{"compound": "surface-bound CHC on IrSi (011) in the b < a < c axis setting, Si-terminated", "method": "rev-vdW-DF2", "Bader net charge Q_ads [e]": -1.63, "ΔΦ_ads at an area of 1.57 nm² per adsorbate [eV]": -0.15, "largest harmonic frequency of the adsorbed species [cm^-1]": 3067}
{"compound": "HfO2, tetragonal, S.G. P42/nmc, 6.25% of cation sites occupied by Ce", "system": "clamped to the polar phase's (001) plane at -1% biaxial strain, in its own lowest orientation, one quasi-random Hf30Ce2O64 cell", "method": "r2SCAN+rVV10", "effective CN of Ce": 7.6, "mean Ce bond length [angstrom]": 2.284, "effective CN of Hf": 6.6, "mean Hf bond length [angstrom]": 2.136, "effective CN of O": 3.3, "mean O bond length [angstrom]": 2.145}
{"compound": "amorphous Al2O3 surface at a coverage of 7.2 F atoms per nm²", "system": "surface Al atom (bonded to F and 4 O, and to O of the adsorbate; 1.7 Å below the adsorbate-free surface's top heavy atom) beside intact adsorbed iPrOH, coverage 0.90 per nm²", "method": "PBEsol ΔSCF on r2SCAN+rVV10 geometries", "remark": "its lab check passed, but had no case like this; one small patch, and a learned potential made the glass; the surface is metastable, as it has a lower form", "Al 2p3/2 binding energy shift relative to the substrate peak [eV]": 0.60}
{"compound": "aqueous-phase attack of the HF2⁻ ion that cleaves the Si–N bond of Si(NH2)2(OH)-N(SiH3)2 (a cluster representing silicon nitride)", "system": "3 further explicit waters, etchant at 1 mol/L, associative path", "method": "ωB97M-V/C-PCM//B3LYP-D4", "remark": "this method missed its lab check; in ωB97M-V/SMD it lies below a neighboring minimum, so is no barrier from that side", "ΔG‡ of TS2 (2 H transfers) measured from the separated reactants at 25 °C [kJ mol⁻¹]": 32.4}
{"compound": "interstitial O at the 31° (-5 -3 4)/(-3 2 1) asymmetric grain boundary in θ-CuAl2", "system": "site ranked 3 of 88 from the most stable by a learned potential, 0.91 solute atoms per nm²", "method": "PBEsol + Landauer transport", "remark": "the same calculation in r2SCAN missed its lab check on pure metals' clean boundaries", "excess specific resistance relative to the clean boundary [fΩ m²]": 0.075, "areal resistance [fΩ m²]": 1.01, "mean electron reflectance with the (-5 -3 4) grain as the incident side [%]": 50.4, "mean electron reflectance with the (-3 2 1) grain as the incident side [%]": 48.8, "Landauer conductance divided by cross-sectional area [×10¹⁵ S/m²]": 0.4932}
{"compound": "gaseous HfFCl3", "system": "name: trichlorofluorohafnium", "method": "ωB97M-V without VV10//ωB97X-D3(BJ)", "magnitude of the dipole moment [D]": 0.13}
{"compound": "1H-MoS2 monolayer, free-standing, with one top-side S point vacancy and one Mo atom", "method": "HSE06+rVV10 on r2SCAN+rVV10 geometries", "remark": "the same calculation in r2SCAN+rVV10 missed its lab check", "maximum binding energy over all sites, relative to the free atom (positive = bound) [eV]": 3.90, "ETS (through-sheet penetration, free atom = 0) [eV]": -0.26, "relative energy of the deepest site (zero: adatom on pristine sheet) [eV]": -2.69, "ETS for penetration vs. adatom on the pristine sheet [eV]": 0.95}
{"compound": "amorphous InGaZnO4 of low density (5.53 g/cm³)", "system": "Ga atom (bonded to 4 O; 3.21 Å from the defect) at interstitial H (charge +1; as a hydroxyl; nearest metals Zn at 2.5 Å, In at 2.6 Å, Zn at 2.6 Å, Ga at 2.7 Å and Zn at 2.9 Å)", "method": "LAK on r2SCAN geometries", "remark": "such values missed their lab check; a learned potential made the glass; the structure isn't a minimum in HSE06; includes a lasting rearrangement of the glass", "⁷¹Ga quadrupole coupling constant (C_Q) [MHz]": 15.8}
{"compound": "gas-phase electron-impact dissociative ionization e + SeH(CF3) → Se(CF3)⁺ + H + 2e", "method": "ωB97M-V//ωB97X-D3(BJ)", "remark": "not checked against measurements", "Eth (thermochemical, 0 K) [eV]": 13.22}
{"compound": "Ti(CH3)F3(ads) → TiF3(ads) + CH3(ads) on Al3Ti(110) with Al termination", "method": "optB88-vdW//rev-vdW-DF2", "remark": "the same calculation in rev-vdW-DF2 missed its lab check", "forward activation barrier from the adsorbed reactant [eV]": 0.95}
{"compound": "the gas-phase dissociative electron attachment e⁻ + C6F5 → C6F4⁻ (SMILES Fc1c#cc(F)c(F)c1F) + F", "system": "parent molecule: pentafluorophenyl radical", "method": "r2SCAN-D4//ωB97X-D3(BJ)", "remark": "not checked against measurements", "Eth (thermochemical, 0 K) [eV]": 1.86}
{"compound": "hydroxylated α-cristobalite SiO2(101) (single silanols, 4.9 OH/nm²)", "system": "band of the bend of OH bonded to Si (mixed with the Si-O stretch of OH bonded to Si; 3 modes per cell) at the reacting site after the step O-H* + HfBr4 → O-HfBr3* + HBr, 1.6 nm² cell", "method": "rev-vdW-DF2", "remark": "such values missed their lab check in r2SCAN+rVV10; the product may have lower forms; less sure, as it couples to atoms that were held", "intensity-weighted mean harmonic frequency [cm^-1]": 856}
{"compound": "HfO2 in the polar orthorhombic Pca2_1 structure with Y replacing 6.25% and Gd replacing 6.25% of the cations, charge-balanced by vacancies on 3.12% of the O sites", "system": "stress-free, one quasi-random Hf28Y2Gd2O62 cell", "method": "r2SCAN+rVV10", "theoretical density [g/cc]": 9.902, "effective IR-active phonon frequency [cm^-1]": 293}
{"compound": "the reaction chain-C6* → 2 CCC* on Rh(111)", "system": "chain-C6: a chain of bare carbon atoms", "method": "rev-vdW-DF2", "remark": "this method missed its lab check; the surface itself rearranges", "forward activation barrier from the adsorbed reactant [eV]": 1.59}
{"compound": "HfI4 adsorbed on Si(100)-(2×1), with one OH and one H on each dimer, and every OH on the same side of the row", "system": "coverage 0.85 per nm², intact", "method": "ωB97M-V//r2SCAN+rVV10", "remark": "not checked against measurements", "adsorption energy E_ads (negative = exothermic) [eV]": -1.32}
{"compound": "gas-phase reaction Cu(MeCp)2 → Cu(MeCp) + MeCp", "method": "CCSD(T)//PBE0-D3(BJ)", "remark": "not checked against measurements; a large T1 diagnostic", "bond dissociation enthalpy (BDE) at 298 K [kJ mol⁻¹]": 211.2}